Simulation summary

trigonal intermetallic AgCuAl2 (space group P3m1) | PET-MAD-S 1.6 (machine-learned potential) | bulk modulus B: 98 GPa